Simulation summary

- Si(111), with one H on each top Si atom, etch step (*Si)SiI3 + HI(g) → *SiH + SiI4(g) (HI breaking the last Si-Si back bond; once the site has reacted with 2 HI), 1.15 nm² cell: r²SCAN+rVV10 (remark: may include the relief of strain in an etched pit; other bonds change too; the product probably lies well above its usual form) ZPVE term in ΔEr (sep. reactants → sep. products) 0.08 eV